Crystal & Symmetry & Method & Remark & Highest-frequency Γ mode without LO–TO splitting [1/cm] \\
\hline
HgSeSn & P4/nmm, No. 129 & PET-OMat-S (machine-learned potential) & doubtful: it relaxed to a cell whose proportions differ from the given one's by over 8%; without LO-TO splitting & 158 \\